Simulation summary

## the gas-phase dissociative ionization e⁻ + CFBrI2 → CFBrI⁺ + I + 2 e⁻
B2GP-PLYP-D3(BJ)//ωB97X-D3(BJ) results
remark: this method's mean absolute error is over its lab check's limit
reaction threshold energy from thermochemistry at 0 K: 9.61 eV